HF₂⁻-mediated Si–O bond scission in the SiO₂ model cluster SiF₃-OSiF₃ in water, 3 additional explicit water molecules, 1 M etchant, associative mechanism; LC-ωPBE-D3(BJ)/SMD//B3LYP-D4 (remark: this method missed its lab check; the change with temperature is unreliable; rough, as its top isn't a saddle); lg(k/s⁻¹) per bond from Eyring theory at 80 °C and c(etchant) = 1 mol/L 7.0